Simulation summary

PET-MAD-S 1.6 (machine-learned potential) gives CaCu2Si (space group R-3m) a bulk modulus of 75 GPa. hybrid DFT (HSE06) predicts that MnIr2 (space group Cmmm) has a volume of 14.2 Å³/atom. rev-vdW-DF2 predicts that 4H-SnS2 (space group P63mc) (+3% biaxial strain in the (0001) plane) has a calculated smallest direct gap of 0.825 eV. Measurements on unstrained SnS2 (CdI2 type (C6), P-3m1) find a smallest direct gap of 2.88 eV (direct transition, optical absorption). hybrid DFT (HSE06) gives VNb2W3 (space group P4/mmm) a density of states within about 0.2 eV of the Fermi level of 0.634 states/eV per atom.